DFT results

rhombohedral Ge₃Sb₂Se₂Te₄ (space group R3m); HSE06; calculated band gap: 0.2 eV
cubic Na₃VTe₄ (space group I-43m); GW (G0W0@r2SCAN); calculated band gap: 1.1 eV
Fe6Ga2Al (space group C2/m); HSE06; calculated band gap: 0.0 eV
Zr2Ti2CrN5 (space group Cm), spins parallel; sX-LDA; calculated band gap: 0.0 eV
triclinic C₁₈H₁₀F₃NO₆S₄ (space group P-1), at 1 GPa; rVV10; calculated band gap: 0.9 eV
PbNa2GeO4 (space group I222), on the lattice of PbAg2GeO4; PBEsol; calculated band gap: 2.7 eV
trigonal ZrPd₂O₆ (space group P-31m); PBEsol; calculated band gap: 1.1 eV
BaCa3Rh6Cu2 (space group R3m), -2.4% uniaxial strain along [0001]; PBEsol; calculated band gap: 0.0 eV
monoclinic C₄Cl₆ (space group C2/m); DD-RSH-CAM; calculated band gap: 8.5 eV
rhombohedral rubidium lead trichloride (space group R-3); GW (G0W0@r2SCAN); calculated band gap: 5.8 eV
IrCo3Ni (space group Imm2); rVV10; calculated band gap: 0.0 eV
rhombohedral Co₃PtCu (space group R3m), at 5 GPa; r2SCAN; calculated band gap: 0.0 eV
rhombohedral In₃Al₂N₂Sb₃ (space group R3m); LDA; calculated band gap: 0.0 eV
hexagonal GaAlSe₂ (space group P-6m2); DD-r2SCANH; calculated band gap: 2.3 eV
Ta3W4 (space group R3m); rSCAN; calculated band gap: 0.0 eV
monoclinic LiBGeS₄ (space group C2); MS1; calculated band gap: 1.7 eV